Simulation summary

Formula; System; Theory; Remark; Result
interstitial H in amorphous InGaZnO4 (cooled at 3 K/ps); 168-atom sample no. 7, Fermi level at the conduction band minimum, against ½H2; r2SCAN meta-GGA; "a learned potential made the glass; the activation energy is too high, to judge by measurements"; lowest formation energy plus long-range migration barrier (charge +1) 0.21 eV
H at an interstitial site in amorphous Ga-Zn oxide (Ga:Zn = 2:1 at. ratio); 168-atom supercell, sample 4, E_F at the CBM, referenced to ½H2; HISS; "a learned potential made the glass; the activation energy is too high, to judge by measurements"; lowest formation energy plus long-range migration barrier (charge +1) 1.40 eV
an O vacancy in amorphous In-Ga-Zn oxide (In:Ga:Zn = 1:1:4); 156-atom sample no. 5, Fermi level at the conduction band minimum, against ½O2; DD-PBE0; "a learned potential made the glass; not checked against measurements; the highest saddle's energy is only estimated; corrected for the glass's own relaxation"; lowest formation energy plus long-range migration barrier (charge +2) 4.48 eV